## CdSnS₂ in R3̄m
DFT (LDA) results
remark: doubtful: it includes the strain energy of another functional's geometry
ΔHf: -0.55 eV atom⁻¹

## ScIrRhGa in F4̄3m
DFT (r2SCAN) results
lowest Γ-point phonon frequency excluding acoustic modes (imaginary reported as negative): 162.5 cm⁻¹

## NbCo₂Cu in Fm3̄m, cell parameters taken from NbCo₂Al
hybrid DFT (HSE06) results
near-Fermi-level density of states (DOS, window half-width ≈ 0.2 eV): 0.378 states/eV per atom
spin polarisation near the Fermi level: -6.19 %
highest spin moment of any atom: 1.983 μ_B

## TaNbO2Br4I2 in Cm, -0.8% uniaxial strain along [001]
r²SCAN+D3(BJ) results
remark: without LO-TO splitting
top zone-centre optical mode: 413 cm⁻¹

## Pb₂MgSSe₂ in Imm2
DFT-PBEsol results
remark: without LO-TO splitting
top zone-centre optical mode: 218 cm⁻¹

## MnVF₆ in R3̄
TASK results
net spin moment: 0.75 μB/atom

## CuAg in P6̄m2
hybrid DFT (HSE06) results
remark: without LO-TO splitting
top zone-centre optical mode: 184 cm⁻¹

## Cs₂CaS₂ in Ibam
optB88-vdW results
ΔHf: -1.69 eV atom⁻¹

## CsAlSe₂ in Ama2, cell parameters taken from CsAlTe₂
DFT (r2SCAN) results
average nearest-neighbor distance ⟨dNN⟩: 2.786 Å
avg. NN distance at the Se site (2 neighbors): 2.442 Å

## MgYZn₂Hg in I4̄m2
vdW-DF-C09 results
near-Fermi-level density of states (DOS, window half-width ≈ 0.2 eV): 0.536 states/eV per atom

## Cd5HgS5Se in P3m1
DFT-PBEsol results
mean atomic volume: 25.4 Å^3/atom

## Mg2AgInSe4 in Cm
SG4 results
mean atomic volume: 26.5 Å^3/atom

## AlNiP in I4/mmm
DFT (r2SCAN) results
ΔHf: -0.39 eV atom⁻¹

## WSi₂C₃ in P3m1
DFT (r2SCAN) results
ΔHf: 0.06 eV atom⁻¹

## AgCuCdGeSe2S2 in C2
PBE0-1/3 results
mean atomic volume: 23.0 Å^3/atom

## Gd3AlC in Pm-3m, -2.4% biaxial strain in the (001) plane
SevenNet-0 (machine-learned potential) results
mean atomic volume: 23.3 Å^3/atom

## In5GaP6 in P3m1
GFN1-xTB (tight binding) results
remark: without LO-TO splitting
top zone-centre optical mode: 362 cm⁻¹

## MgYCu₂ in P4/mmm, cell parameters taken from MgScCu₂
WC results
near-Fermi-level density of states (DOS, window half-width ≈ 0.2 eV): 0.548 states/eV per atom
average band velocity magnitude at EF: 5.563 10⁵ m/s

## BaSr₅SSe₃Te₂ in Cm, under uniaxial strain of -1.6% in the [100] direction
DFT-PBEsol results
lowest Γ-point phonon frequency excluding acoustic modes (imaginary reported as negative): 47.85 cm⁻¹

## GaAl₂As₂Sb in Imm2, (010) plane strained biaxially by +3.6%
DFT (LDA) results
strain energy Es: 25.88 meV/atom
average in-plane stress (σxx + σyy)/2 (tensile > 0): 4.712 GPa

## BaBiAsO₆ in P312
DFT-PBEsol results
static k value: 12.5

## Ta2O5 in Pmmn, -1% biaxial strain in the (001) plane
DFT (r2SCAN) results
strain energy Es: 4.373 meV/atom
average in-plane stress (σxx + σyy)/2 (tensile > 0): -5.085 GPa

## PdAuIn₂ in P3̄m1
DFT-PBEsol results
ΔHf: -0.35 eV atom⁻¹

## Li₆PO₅Br in F4̄3m
DSH results
calculated smallest direct gap: 9.163 eV

## PSeCl in R3m
PET-OMAD-S+D3(BJ) (machine-learned potential) results
K0: 35 GPa

## TiRu₃ in Pm3̄m
DFT (r2SCAN) results
lowest Γ-point phonon frequency excluding acoustic modes (imaginary reported as negative): 131.4 cm⁻¹

## Ba₂Au₃Si in Pmm2
PET-MAD-S 1.6 (machine-learned potential) results
K0: 54 GPa

## Pb₄HgS₂Se₃ in R3m
DFT (r2SCAN) results
remark: doubtful
harmonic average of the effective mass of holes over crystal directions: 0.281 m₀

## SrPtTeO₆ in P312, (0001) plane strained biaxially by -1.5%
MACE-MPA-0 (machine-learned potential) results
mean atomic volume: 14.6 Å^3/atom

## HfTa₂S₅Se in P3m1
r²SCAN+D3(BJ) results
near-Fermi-level density of states (DOS, window half-width ≈ 0.2 eV): 0.453 states/eV per atom

## Lu₂CCl₂ in R3̄m
r²SCAN+D3(BJ) results
mean atomic volume: 20.1 Å^3/atom

## BaRuAs in P4/nmm, (001) biaxial strain, ε∥ = +2%, ε⊥ = 0
WC results
remark: doubtful: it relaxed to a cell whose proportions differ from the given one's by over 8%
near-Fermi-level density of states (DOS, window half-width ≈ 0.2 eV): 0.740 states/eV per atom
strain energy Es: 10.18 meV/atom
average in-plane stress (σxx + σyy)/2 (tensile > 0): 2.941 GPa